Computed values

According to one-shot HSE06 on r2SCAN+rVV10 orbitals and geometries, a slab model of the tetragonal Hf0.5Zr0.5O2 (101) surface (P42/nmc, free-standing, 5 cation layers) (hkl for a 3.6 × 3.6 × 5.2 Å cell, Hf/Zr planes alternating, +1 O (peroxide) per face per 45 Å²) (remark: this method missed its lab check; the k-mesh can miss a band edge) has an ionisation energy (from the bulk band edge, mean of both faces) of 8.95 eV.